{"formula": "GeSnSi2O8", "sg": "P3", "xc": "DFT (PBE)", "ρ_calc [g cm⁻³]": 2.785, "mean nearest-neighbour (NN) spacing [Å]": 1.691, "a [Å]": 5.284, "unit cell dimension c [Å]": 9.259, "mean separation ⟨d⟩ between silicon and its 4 closest neighbors [Å]": 1.623, "mean separation ⟨d⟩ between tin and its 4 closest neighbors [Å]": 1.953}